Computed values

We ran DFT (r2SCAN) on Al$_2$Rh$_3$Nb (P4/mmm) and found that its mean interband ε2 from 800 to 2500 nm is 23.
When TaCaAs$_2$ (R$\bar{3}$m) is calculated with DFT (r2SCAN), the mean interband ε2 from 800 to 2500 nm is 17.